Simulation summary

formula; symmetry; system; functional; remark; result
formation of adsorbed CH3CH(CH3)CH3 from Al(CH3CH(CH2)CH3)* and H*, leaving Al*, on the Al-terminated Ni2Al3(10-11) facet; -; -; rev-vdW-DF2; this method missed its lab check; reaction barrier referenced to the separately adsorbed reactants 1.82 eV
unmodified NiAl (110) surface; -; ordered monolayer of the phosphonic acid C6H2F5O3P (R-PO(OH)2 → RPO3H* + ½ H2, R = pentafluorophenyl), 3.46 molecules per nm², 2 per cell; r2SCAN+rVV10 on rev-vdW-DF2 geometries; not checked against measurements; "reaction energy per molecule relative to the uncoated surface and gas-phase molecules (negative = favorable) -2.58 eV; Φ_bare 4.88 eV"
F/4H-SiC(11-20) at 11.2 F per nm², starting from the bare surface; -; 1.07 nm² cell; rev-vdW-DF2//r2SCAN+rVV10; "a rebuilt layer, which a real surface needn't reach; r2SCAN+rVV10 missed its lab check on level shifts"; ΔE_vac vs. the unmodified surface (referenced to the potential deep in the slab) 1.30 eV
surface-hydroxylated m-ZrO2(-111) (4.5 OH_br/nm²); -; "O atom (in C6H17HfN2O; bonded to H and Hf, and to Zr of the surface) of the adsorbed product of the step O-Hf(NEtMe)3* + H2O → O-Hf(NEtMe)2(OH)* + HNEtMe (earlier: Hf(NEtMe)4 binds at O-H and loses NEtMe as HNEtMe), coverage 0.75 per nm²"; r2SCAN on r2SCAN+rVV10 geometries; the product may have lower forms; "Bader charge on O in the ground state -1.34 e; Bader charge on O in the core-hole state, including the charge of the hole -0.84 e; Bader electrons gained by the adsorbate upon core-hole creation (overestimates the charge transfer) 0.22"
wurtzite GaN; P63mc; Si on Ga's site next to interstitial N, charge +1, Cs symmetry, local vibrational mode: the 3rd highest of 11, mainly a stretch of N-Si; r2SCAN; -; "harmonic frequency 832 cm-1; harmonic vibrational frequency with silicon-30 substituted for the defect's silicon-28 atom 825 cm-1; harmonic frequency ω with nitrogen-15 substituted for one nitrogen-14 atom at a distance of 1.76 Å from the defect's silicon 815 cm-1"
P42/nmc tetragonal HfO2, Lu on 6.25% of cation sites, compensating O vacancies on 1.56% of O sites; -; clamped to the polar phase's (111) plane at 0% biaxial strain, in its own lowest orientation, one quasi-random Hf30Lu2O63 cell; r2SCAN+rVV10; this method missed its lab check; energy relative to the polar o-phase (Pca2_1) film 45.8 meV per formula unit
tetragonal SrTiO3; I4/mcm; Os on Ti's site, net spin 1 μB at charge -1 and 0 μB at charge -2; HSE06; "depends on the cell's size; may include a distortion of the host itself"; "offset ΔQ of the potential energy curve minima for charge states -1 and -2 1.33 amu^½ Å; ΔR_max between charge states -1 and -2 0.05 Å"
surface reaction HCOOH_ads → COOH_ads + H_ads on Ir(111) with 7.8 × 10¹⁴ cm⁻² of preadsorbed CO; -; 1.03 nm² cell; RPBE//rev-vdW-DF2; "the layer rearranges into a higher form than its reference, and a lower one may exist; the saddle is mainly another motion than the bond's breaking"; "reverse activation barrier from the separately adsorbed products 1.04 eV; ΔETS relative to the clean surface (gas-phase reference for both) 0.78 eV"
C; Fd-3m; interstitial Na at the Lomer edge dislocation, Burgers vector 1/2⟨110⟩, line along ⟨110⟩, glide plane (001), core structure: 5/7 ring, one defect per 10.1 Å of line; r2SCAN; the crystal between the cell's cores is strongly sheared; "dNN(Na) at the dislocation core, q = 0 1.94 Å; Löwdin atomic charge of Na at the dislocation core (defect charge state 0) 0.82 e; Hirshfeld magnetic moment of Na at the dislocation core in charge state 0 0.03 μ_B; distance from the dislocation core center to the most stable site, q = 0 0.1 Å; ΔV/V (Voronoi) of its most favorable site in the clean core (q = 0) 11.7 %"
molybdenite (molybdenum disulphide); P63/mmc; Si at an interstitial site; DD-RSH-CAM; "a lower state may be missing; this method missed its lab check"; "transition level ε(+/2+) measured down from the CBM 0.58 eV; transition level ε(2-/+) measured down from the CBM 0.35 eV"
clean (111) surface of palladium; -; "C atom (in C6H5CoO; bonded to O and Co, and to Pd of the surface) of the adsorbed product of the step CoCp(CO)2 → Co(C5H5)(CO)* + CO*, coverage 0.95 per nm²"; r2SCAN+rVV10; "may be in another magnetic state; the product may have lower forms"; "carbon–oxygen bond length 1.18 Å; carbon–cobalt bond length 1.82 Å; r(C_ads–Pd_surf) 2.02 Å; Δz above the uppermost heavy atom of the adsorbate-free surface 2.0 Å"
zircon-type ZrSiO4; -; Y-on-Zr substitution, net spin 1 μB at charge 0 and 0 μB at charge -1; DD-r2SCAN; such values missed their lab check; "reorganization energy in charge state 0, from the optimized geometry of charge state -1 0.78 eV; S (q = 0, from the q = -1 geometry) 18; effective vibrational energy ħΩ of the charge 0 state along the 0/-1 configuration coordinate 34 meV; reorganization energy in charge state -1, from the optimized geometry of charge state 0 1.71 eV; S (q = -1, from the q = 0 geometry) 39; effective vibrational energy ħΩ of the charge -1 state along the 0/-1 configuration coordinate 39 meV"
alpha-aluminum oxide; -; complex formed by H at an interstitial site and a F-on-O substitution, net spin 1 μB at charge +1 and 0 μB at charge 0; r2SCAN; "one charge is never the lowest (negative U); one vibration describes it poorly; such barriers missed their lab check, and real ones can be far lower"; "height of the crossing point above the initial-state minimum in the configuration coordinate diagram, electron capture at q = +1 0.47 eV; Marcus activation energy for electron capture by the defect in charge state +1 0.12 eV; Marcus barrier height for hole trapping at the defect with charge 0 0.02 eV"
cubic boron nitride; F-43m; Cr-on-B substitution, net spin 3 μB at charge 0 and 4 μB at charge -1; r2SCAN; such energies were too low in their lab check; "vertical emission energy for recombination of a conduction band electron with the defect in charge state 0 0.59 eV; E_opt (vertical), electron photoionization to the conduction band from charge -1 1.61 eV; Eem for hole capture at q = -1 (vertical, if radiative) 3.38 eV; vertical photoionisation energy for hole release from charge state 0 4.40 eV"
gas-phase ion-pair formation e⁻ + MoO(NMe2)2 → MoO(NMe2)⁻ + NMe2⁺ (rearranged) + e⁻; -; -; ωB97M-V//ωB97X-D3(BJ); not checked against measurements; thermodynamic threshold energy at 0 K 8.19 eV
amorphous ternary oxide containing gallium and zinc in a mole ratio of 2 to 1; -; "O atom (neighbours Ga at 1.93 Å (which has 5 O), Zn at 1.97 Å (4 O), Ga at 1.98 Å (4 O), Zn at 2.08 Å (4 O); 2.44 Å from the defect) at interstitial H (charge -1; as H on metal; nearest metals Zn at 1.7 Å, Ga at 1.7 Å, Ga at 2.8 Å, Ga at 3.0 Å and Ga at 3.4 Å)"; LAK on r2SCAN geometries; "such values missed their lab check; a learned potential made the glass; usually not the lowest form at this charge"; "¹⁷O NMR quadrupolar coupling parameter C_Q 2.50 MHz; quadrupolar asymmetry parameter ηQ 0.61"
fluorinated anatase TiO2(101), with 10.3 F per nm²; -; reaction Ti(Me2amd)* + 3 F* → Ti vacancy + TiF3(Me2amd)(g) (Me2amd = N,N'-dimethylacetamidinate) at a top Ti atom (originally bonded to 4 O and 2 F), 1.16 nm² cell; HSE06-D3(BJ)//r2SCAN+rVV10; not checked against measurements; E_des of the etch product 3.75 eV
amorphous multicomponent oxide with In, Ga and Zn cations in a mole ratio of 4:1:1; -; "O atom (of a hydroxyl; neighbours Zn at 2.06 Å (which has 4 O), Zn at 2.15 Å (4 O), In at 2.25 Å (6 O); H at 0.973 Å; 0.97 Å from the defect) at interstitial H (charge +1; as a hydroxyl; nearest metals Zn at 2.4 Å, Zn at 2.5 Å, In at 2.6 Å, Ga at 2.6 Å and Ga at 2.8 Å), 1 eV broadening, energy scale calibrated to ZnO's measured peak"; LAK with a full core hole on r2SCAN geometries; "not checked against measurements; a learned potential made the glass"; "oxygen K-edge photoabsorption cross section at peak 1 of 3 1.62 Mb; O K-edge XAS peak cross-section (peak 2 of 3) 1.07 Mb; O K-edge NEXAFS cross section at the 3rd of 3 maxima 0.45 Mb"
amorphous Ga-Zn oxide (Ga:Zn = 1:5); -; "Zn atom (neighbours O at 1.89, 1.97 and 2.12 Å; H at 1.62 Å; nearest metal Zn at 2.77 Å; 1.62 Å from the defect) at interstitial H (charge -1; as H on metal; nearest metals Zn at 1.6 Å, Zn at 1.8 Å, Zn at 3.0 Å, Zn at 3.0 Å and Zn at 3.2 Å)"; LAK ΔSCF on r2SCAN geometries; "not checked against measurements; a learned potential made the glass; usually not the lowest form at this charge; without the cell's charged background, about 0.2 eV higher per unit of positive charge"; EB(Zn 2p) − ⟨EB(Zn 2p, defect-free film)⟩ -0.01 eV
(111)-twinned MnP-type NiSi with Si replaced by Al at the twin boundary; -; 0.88 solute atoms per nm²; r2SCAN; "not checked against measurements; the solute's site lies off the boundary plane"; segregation energy from the same sort of site in bulk NiSi (negative if bound) at the most stable site 0.08 eV
CoSi2; Fm-3m; Be on Co's site, rich limits set by the pure elements or spontaneous vacancies, ignoring other compounds; RPBE on r2SCAN geometries; not checked against measurements; "heat of solution of bulk beryllium at the Co-rich limit 1.31 eV; heat of solution of bulk beryllium at the Si-rich limit 0.07 eV"
Mo(C6H6) adsorbed on Mo(110) precovered with 11.4 O per nm²; -; 1.75 nm² cell; rev-vdW-DF2; "the layer rearranges into a higher form than its reference, and a lower one may exist; the layer has a lower arrangement that the search missed"; "shortest bond from adsorbate Mo to surface Mo 2.54 Å; d_max(Mo-C) within the adsorbate 2.39 Å; maximum C–C bond distance in the adsorbate 1.43 Å"
amorphous In-Ga oxide (In:Ga = 1:5); -; "O atom (neighbours Ga at 1.80 Å (which has 4 O), Ga at 1.86 Å (5 O), In at 2.14 Å (4 O); 3.3 Å from the defect) at an O vacancy with one H 2.8 Å away (charge 0; as H on metal; the missing O was bonded to 1 In and 2 Ga; the metals nearest to the vacant site are Ga at 2.1 Å, In at 2.2 Å, Ga at 2.6 Å, In at 2.8 Å and Ga at 3.2 Å)"; r2SCAN; "a learned potential made the glass; this form is never the stable one in HSE06"; "l = 0 component of the spin population in the atom's PAW augmentation sphere 0.012 electrons; np↑ − np↓ within the atomic PAW sphere 0.066 electrons"
intermediate of the gas-phase oxidative addition Rh(EtCp)(CO) + CH4 → RhH(EtCp)(CH3)(CO); -; singlet, with both the old and the new bonds; ωB97M-V//ωB97X-D3(BJ); not checked against measurements; H − H(separated reactants) at 298 K -46.2 kJ/mol